Simulation summary

## RbSrAsS4 (space group P2_1/m)
r2SCAN+rVV10 results
band centre from the valence band top (filled shells, S 3p): -1.63 eV